Q: What does PBE0 give for Cs2MgPb (space group Cmcm)?
A: The computed width of the largest electronic gap close to EF is 1.128 eV and the computed gap between the highest occupied and lowest unoccupied levels is 1.128 eV.

Q: What does PBEsol give for In2HfCl2Br4(001) (space group C2/m) (d_slab = 17.9 Å)?
A: The conduction band minimum below the vacuum level is 3.74 eV.

Q: What does HSE03 give for Mg4AgIn5(110) (space group P4/mmm) (d_slab = 4.5 Å)?
A: The electron work function is 3.96 eV.

Q: What does HSE06 give for the (11-20) surface of MgYAu2Zn2 (space group P-3m1) (4.4 Å film)?
A: The electron work function is 4.05 eV.

Q: What does r²SCAN give for Ca3Cu7Zn2 (space group R-3m)?
A: The bulk modulus K is 80 GPa.

Q: What does HSEsol give for ordered Cd0.25Hg0.5Zn0.25S(11-20) (space group P3m1) (d_slab = 8.1 Å)?
A: The computed band-gap energy is 2.19 eV.

Q: What does r²SCAN give for TiPdNiAl(110) (space group F-43m) (d_slab = 12.8 Å)?
A: The electron work function is 4.35 eV.

Q: What does r²SCAN give for ScNbGe(001) (space group P4/nmm) (d_slab = 22.1 Å)?
A: The N(E) within ~0.2 eV of EF is 0.870 states/eV per atom.

Q: What does HSE06 give for IrNi5(010) (space group Cm) (d_slab = 6.4 Å) (remark: doubtful: it includes the strain energy of another functional's geometry)?
A: The specific surface energy is 1.85 J/m^2.

Task: estimate the r²SCAN result for a neutral V_O center (3-fold site) in AgCuFe2O4 (space group P-6m2) (supercell size: 32 atoms).
Answer: total spin magnetic moment of the cell 38.03 μ_B and maximum local spin moment 4.049 μ_B

Task: estimate the MACE-MPA-0 (machine-learned potential) result for PdNiSn2(10-10) (space group P-3m1) (d_slab = 13.9 Å).
Answer: specific surface energy 0.86 J/m^2

Task: estimate the PBEsol result for Rb2KTaNb2O9 (space group P3m1).
Answer: second-order elastic constant C44 28.83 GPa, highest Gamma-point phonon wavenumber of the calculated cell 861.7 1/cm, mixing energy relative to Rb2KNb3O9 and Rb2KTa3O9 in the P3m1 structure 2.261 meV per atom, Poisson's ratio (Voigt–Reuss–Hill average) 0.371, polycrystalline P-wave velocity 5.319 km/s and polycrystalline shear wave velocity 2.408 km/s

Q: What does HSE06 give for NaNiO6I(11-20) (space group P312) (d_slab = 7.4 Å)?
A: The magnetic moment per atom is 0.15 μ_B/atom.

Q: What does HSE06 give for vanadium incorporated on the Ti sublattice in a sheet of TiS2I2 (1-in-8 replacement)?
A: The ionization energy is 6.43 eV.

Task: estimate the PBEsol+DMFT result for MgNbCo2(110) (space group Fm-3m) (d_slab = 8.4 Å).
Answer: largest long-lived d-shell local moment in the paramagnetic state 0.343 μ_B, maximum equal-time d-shell moment 1.807 μ_B and QP mass enhancement 1.488

Q: What does PBEsol give for a slab model of the (110) surface of Mn2Fe3Co2 (around 11 Å in thickness, indices relative to the ordered structure's axes, outermost Co exchanged for Ni)?
A: The N(E) within ~0.2 eV of EF is 1.365 states/eV per atom, the spin polarization ratio near the Fermi energy is -1.91 % and the maximum local spin moment is 2.554 μ_B.

Q: What does PBEsol give for Co2Ni3Ru3Ge2Si6 (space group P1)?
A: The mean bond length at the Ru site for 13-fold coordination is 2.637 Å.

Task: estimate the PBEsol result for Sc4Zn(101) (space group I4/mmm) (d_slab = 9.6 Å).
Answer: N(E) within ~0.2 eV of EF 1.552 states/eV per atom

Q: What does PBEsol give for Ta5NbC6 (space group P-3m1)?
A: The N(E) within ~0.4 eV of EF is 0.300 states/eV per atom.

Q: What does LDA give for a neutral Cl_Br center (site 1 of 2) in InClBr2 (space group C2) (32-atom supercell, referenced to the pure elements)?
A: The defect formation energy is -0.16 eV.

Task: estimate the PBEsol result for Ru3Co2Ni2 (space group R-3m).
Answer: N(E) within ~0.2 eV of EF 1.416 states/eV per atom, spin polarization ratio near the Fermi energy -12.48 %, GH 148.5 GPa, Hill Young's modulus EH 375.1 GPa, second-order elastic constant C11 500.5 GPa and second-order elastic constant C12 181.8 GPa

Task: estimate the PBEsol result for a neutral V_N center in CrHfCN (space group Cm) (32-atom supercell, referenced to the pure elements).
Answer: defect formation energy 1.90 eV

Q: What does r²SCAN give for a neutral La vacancy (13-fold site) in MgLa2Y (space group C2/m) (32-atom cell, from the pure elements)?
A: The defect formation energy is 1.89 eV.

Task: estimate the SevenNet-l3i5 (machine-learned potential) result for Ba4PdAu (space group C2/c) (remark: without LO-TO splitting).
Answer: highest-frequency Γ mode without LO–TO splitting 105 1/cm